When La6P2Te3S (C2/m) is calculated with r2SCAN+rVV10, the Te 5s-band center vs. EF (occupied states) is -11.85 eV, the Te 5p electron count per atom (filled states) is 4.4, the Te 5p-band center vs. EF (occupied states) is -3.54 eV, the S 3p electron count per atom (filled states) is 4.5 and the S 3p-band center vs. EF (occupied states) is -4.62 eV. We ran r2SCAN+rVV10 shifted to the HSE06 gap on PtBr2 (R-3m) and found that its ordinary-ray index of refraction at a wavelength of 589 nm is 2.60 and its c-axis refractive index at 589 nm is 2.57. When CuAgSn4 (C2/c) is calculated with r²SCAN, the mean Bader charge on copper atoms is -0.31 e, the mean Bader charge on silver atoms is -0.28 e and the mean Bader charge on tin atoms is 0.15 e. When ZrAuZn4 (P6/mmm) is calculated with r²SCAN, the second-order elastic constant C11 is 206 GPa, the second-order elastic constant C12 is 74.2 GPa, the second-order elastic constant C13 is 77.1 GPa, the second-order elastic constant C33 is 186 GPa and the second-order elastic constant C44 is 29.9 GPa. When Cs2PbBe2Se4 (C2/m) is calculated with r2SCAN+rVV10, the E_hull is 53 meV/atom, the cohesive energy is 3.60 eV per atom, the ρ is 5.35 g/cm3 and the ΔHf (incl. SOC) is -0.993 eV per atom. When Ba2SiPo2S2 (P21/m) is calculated with r2SCAN+rVV10, the b-axis hole effective mass is 0.26 m0, the c-axis hole effective mass is 1.0 m0 and the effective hole mass mh along the reciprocal axis a* is 1.5 m0. When HfTeS4 (P2/m) is calculated with r2SCAN+rVV10, the band gap pressure coefficient is -63.4 meV/GPa, the calculated slope of Eg versus the natural logarithm of volume is 1.67 eV, the calculated V(∂Eg^dir/∂V) is 1.71 eV and the bulk modulus of elasticity is 26.3 GPa. When Ho7PtI12 (R-3) is calculated with r2SCAN+rVV10 shifted to the HSE06 gap, the ordinary-ray index of refraction at a wavelength of 589 nm is 3.01 and the c-axis refractive index at 589 nm is 2.08. We ran r2SCAN+rVV10 on K3YNp2Te6 (C2/m) and found that its formation energy is -1.51 eV per atom. When Hf4Cu2AsP (Pm) is calculated with r²SCAN, the Drude plasma frequency is 3.94 eV, the rms electron group velocity at EF is 4.45 ×10⁵ m/s, the electrical resistivity times electron MFP is 14.5 ×10⁻¹⁶ Ω m², the minimum plasma energy ħω_p is 2.47 eV, the highest plasma frequency ωp in any direction is 5.51 eV and the resistivity scaling figure of merit ρλ for the best axis is 7.31 ×10⁻¹⁶ Ω m². When Sc3Co4As4 (Immm) is calculated with r²SCAN, the highest spin moment in any atom-centred sphere is 0.78 μB and the ΔE (lowest non-altermagnetic order minus lowest altermagnetic order) is -1.9 meV per magnetic atom. When Mg3Fe3O8 (R-3m) is calculated with r²SCAN, the Curie transition temperature is 376 K, the magnetic ordering temperature in the mean-field approximation is 557 K, the Curie-Weiss temperature θCW is -432 K and the magnon bandwidth W is 135 meV. We ran r²SCAN on Hf2Ru5AlB2 (P4/mbm) and found that its real part of the relative permittivity at 633 nm is 9.9 and its imaginary relative permittivity (2nk) at 633 nm is 13. When Fe5Ni4 (I4/mmm) is calculated with r²SCAN, the electronic density of states at the Fermi level N(EF) is 0.75 per eV per atom. We ran r²SCAN on Sr4Ag2N (I4/mmm) and found that its electronic density of states at the Fermi level N(EF) is 0.44 per eV per atom. We ran r2SCAN shifted to the HSE06 gap on Li2TlNbS4 (I-42m) and found that its ordinary-ray index of refraction at a wavelength of 589 nm is 2.88 and its c-axis refractive index at 589 nm is 2.68. We ran r²SCAN on SrZn2Al2 (I4/mmm) and found that its calculated band gap is 0.00 eV. When ErCoO3 (Pnma) is calculated with r2SCAN+U, the second-order elastic constant C44 is 98.8 GPa, the second-order elastic constant C55 is 145 GPa and the second-order elastic constant C66 is 137 GPa. We ran r²SCAN on Ba6PoO8 (Fm-3m) and found that its E(VB) − E(VB−1) is 0.76 eV. When La4PTe3 (R-3m) is calculated with r2SCAN+rVV10, the mean imaginary part of the interband dielectric function from 800 to 2500 nm is 10. When PmHTe (P-6m2) is calculated with r²SCAN, the occupied Te 5p band centre relative to the VBM is -2.01 eV. We ran r²SCAN on Y2MnPd3Si4 (P-4m2) and found that its K0 is 127 GPa. We ran r²SCAN on Cs3K2TlF6 (C2/m) and found that its band gap Eg neglecting spin-orbit coupling (r2SCAN) is 4.55 eV. When CuGeO3 (R-3) is calculated with r2SCAN shifted to the HSE06 gap, the ordinary-ray index of refraction at a wavelength of 589 nm is 1.65 and the c-axis refractive index at 589 nm is 1.72.